[r²SCAN] amorphous ternary oxide containing indium and zinc in a mole ratio of 1 to 5, H atom (of a hydroxyl; nearest O at 1.011 and 1.69 Å; its O has Zn at 2.03 Å (which has 4 O), Zn at 2.13 Å (5 O), In at 2.19 Å (5 O)) at interstitial H (charge -1; as a hydroxyl; nearest metals Zn at 2.5 Å, Zn at 2.6 Å, Zn at 2.6 Å, Zn at 2.7 Å and In at 2.7 Å) (remark: such values missed their lab check, which had only other elements; a learned potential made the glass; it may ionize in a larger cell; metals trap two of the electrons, and in HSE06 such forms are almost never as stable as charge +1; includes a lasting rearrangement of the glass): ²H quadrupole coupling constant C_Q = 0.171 MHz, quadrupolar asymmetry = 0.03
[LC-ωPBE-D3(BJ)/SMD//B3LYP-D4] the aqueous cleavage of the V-O bond of VO(OH)2-OVO(OH)2 (a cluster model of V2O5) by HF with H3O⁺, 3 further explicit waters, etchant at 1 mol/L, its parts already together, a path on which the metal first binds the new group (remark: this method missed its lab check; includes the metal's uptake of water; the metal may hold too few waters; forms with a further bridge, which can be much lower, were left out): Gibbs energy with respect to the infinitely separated reactants of the intermediate with the bond intact and a new group other than water coordinated to the metal at 25 °C = 11.7 kJ mol⁻¹
[rev-vdW-DF2] pristine (010) surface of β-Ga2O3, ordered monolayer of the phosphonic acid C18H39O3P (R-PO(OH)2 → RPO3H* + H*, R = octadecyl, H* on a surface anion), 4.37 molecules per nm², 3 per cell (remark: protons moved, so the layer isn't quite the equation's product): tail gauche bond count = 0 per cell, average number of bonds anchoring the adsorbate to the surface = 1.67 per molecule, mean d(O_mol–Ga_surf) = 1.98 Å
[PBE0-D3(BJ)/SMD//B3LYP-D4] Hf(OH)3-NHHf(OH)3 + H3PO4 reaction in water (Hf–N cleavage, cluster model of an oxidized Hf nitride surface), 3 further explicit waters, etchant at 1 mol/L, an alternative to the lowest path found, a path on which the metal first binds the new group (remark: this method missed its lab check; the metal has fewer neighbors than in many solids, so may react far more easily than its film; the metal may hold too few waters; ωB97M-V's barriers on metals are below measured ones; forms with a further bridge, which can be much lower, were left out): Gibbs free energy of activation ΔG‡ at 25 °C for the greatest climb from the reactants or any previously reached minimum = 77.0 kJ mol⁻¹